Within DD-PBE0 on HSE06 geometries, the $\mathrm{As_{O}}$ defect in monoclinic O$_{2}$Zr (P2$_{1}$/c) (charge +2, spin 1/2, on the O site with 3 Zr at a mean 2.09 Å, about C1 symmetry, nucleus: Zr with 6 O at 2.03 to 2.34 Å and 1 As at 2.86 Å, 2.86 Å from the atom with the most spin) (remark: this charge is never the stable one; the isotropic part is numerically unsure by about 3 MHz; the isotropic part lacks core polarization) is found to have a ⁹¹Zr Fermi contact term A$_{iso}$ of -37.2 MHz.